DFT results

* BaSiN2 (I-42d, no. 122): SOGGA ΔE_f -1.2 eV/atom
* Ti4N3O (Cmmm, no. 65): r2SCAN+SOC density of states N(E) averaged over approximately E_F ± 0.2 eV 0.380 states/eV per atom
* C40 tantalum disilicide (P6_422, no. 181): PET-MAD-S 1.6 (machine-learned potential) lowest zone-center optical phonon frequency (negative if imaginary) 119.9 cm-1
* Sr2As2O2Te2Se (C2/m): MACE-MPA-0 (machine-learned potential) bulk modulus B 31 GPa
* stannite Cu2HgGeS4 (I-42m, no. 121), +3.38% shear strain between [001] and [110]: optPBE-vdW lowest zone-center optical phonon frequency (negative if imaginary) 39.22 cm-1
* ordered Cd0.25Zn0.75O (R3m, no. 160), -0.8% biaxial strain in the (11-20) plane: SevenNet-l3i5 (machine-learned potential) energy difference ΔE with respect to the unstrained lattice 0.983 meV/atom, mean in-plane stress (negative in compression) -1.454 GPa
* In2B4P3Sb3 (P3m1, no. 156): r²SCAN (remark: without LO-TO splitting) highest Γ-point phonon frequency 734 cm-1
* W2CuPt (P4/mmm, no. 123): PBEsol C44 148.7 GPa, direction-averaged Drude plasma frequency 6.356 eV, Drude plasma frequency for light polarized in the basal plane 6.621 eV, Drude plasma energy ħω_p along the c axis 5.790 eV, orientation-averaged ρλ product 7.081 10⁻¹⁶ Ω m², ab-plane ρ × λ 6.449 10⁻¹⁶ Ω m²
* ordered Zn0.5Cd0.5At2 (P222_1, no. 17), +3.6% shear strain between [010] and [001]: PBEsol lowest zone-center optical phonon frequency (negative if imaginary) 16.76 cm-1
* Pb4SnS5 (I4/mmm, no. 139): r²SCAN V/N 26 Å³ per atom
* VCu2Pd (I4/mmm, no. 139): r²SCAN V/N 13 Å³ per atom
* NbPd2Al (P4/mmm, no. 123), at 2 GPa: PBEsol (remark: without LO-TO splitting) highest Γ-point phonon frequency 321 cm-1